Calculated properties

potarite (HgPd), neutral palladium antisite on the mercury site (Pd(Hg)), 32 atoms per supercell
functional: DFT-LDA
density of states within about 0.4 eV of the Fermi level: 0.303 states/eV per atom

Re2Na2AsP in P4mm, selenium atom occupying a phosphorus lattice site (Se(P)), biaxial ε∥ = +3% on (001), doping level 1/4
functional: GGA-PBE
density of states within about 0.4 eV of the Fermi level: 0.507 states/eV per atom

L11 CuNi
functional: DFT-LDA
remark: doubtful
density of states within about 0.4 eV of the Fermi level: 0.921 states/eV per atom

Al6N5P in P3m1
functional: PBE+D3(BJ)
density of states within about 0.4 eV of the Fermi level: 0.075 states/eV per atom

CuMg3O4 in Pm-3m, neutral missing oxygen atom (v(O)) (next to 6 Mg), 32 atoms per supercell
functional: SCAN
density of states within about 0.4 eV of the Fermi level: 0.261 states/eV per atom

WTaSi4 in C2/m, titanium atom occupying a tantalum lattice site (Ti(Ta)), on 1 of 6 sublattice sites
functional: GGA-PBE
density of states within about 0.4 eV of the Fermi level: 0.261 states/eV per atom

TaNbMo2Al12 in Pmmm, Ni substituting for Al (site 2 of 6), 4.17% Ni
functional: GGA-PBEsol
density of states within about 0.4 eV of the Fermi level: 0.352 states/eV per atom

Hf2MgN3I in P4/mmm, neutral nitrogen interstitial (N(i)), 28 atoms per supercell
functional: GGA-PBEsol
density of states within about 0.4 eV of the Fermi level: 0.123 states/eV per atom

FeN in I-4m2, Se substituting for N, under +2.4% of biaxial strain in the (001) plane, 25% Se
functional: DFT-LDA
density of states within about 0.4 eV of the Fermi level: 0.856 states/eV per atom

Cr in Im-3m, Ti substituting for Cr, 1 in 32
functional: SCAN
remark: doubtful
density of states within about 0.4 eV of the Fermi level: 0.625 states/eV per atom

NiCo2Si6 in P-3m1, indium atom occupying a silicon lattice site (In(Si)) (next to 1 Co and 3 Ni), on 1 of 24 sublattice sites
functional: GGA-PBEsol
density of states within about 0.4 eV of the Fermi level: 0.254 states/eV per atom

Pb2Ge2SeS2Te3 in Cm
functional: GGA-PBEsol
density of states within about 0.4 eV of the Fermi level: 0.396 states/eV per atom